DFT results

compound	symmetry	case	functional	remark	height of the crossing point above the initial-state minimum in the configuration coordinate diagram, hole capture at q = +2 [eV]	nonradiative hole capture barrier in the Marcus approximation, charge state +2 before capture [eV]
monoclinic HfO2	P21/c	Tc on Hf's site, net spin 0 μB at charge +3 and 1 μB at charge +2	HSE	the host also self-traps holes; such barriers missed their lab check, and real ones can be far lower	0.05	0.06